| formula | case | functional | remark | result |
|---|---|---|---|---|
| gaseous Ni(O2CH) | name: (formato)nickel | G0W0@ωB97X-D3(BJ)//ωB97X-D3(BJ) | not checked against measurements | negative of the energy of occupied level 7 relative to vacuum, counted from the highest, degenerate levels grouped 10.2 eV; negative of the energy of occupied level 8 relative to vacuum, counted from the highest, degenerate levels grouped 11.1 eV; negative of the energy of occupied level 9 relative to vacuum, counted from the highest, degenerate levels grouped 11.2 eV; negative of the energy of occupied level 10 relative to vacuum, counted from the highest, degenerate levels grouped 11.7 eV; negative of the energy of occupied level 11 relative to vacuum, counted from the highest, degenerate levels grouped 11.9 eV; negative of the energy of occupied level 12 relative to vacuum, counted from the highest, degenerate levels grouped 12.1 eV |
| CHC(ads) → C2(ads) + H(ads) on Al-terminated NiAl(100) | - | r²SCAN+rVV10//rev-vdW-DF2 | not checked against measurements | reaction energy with each species adsorbed separately 0.24 eV |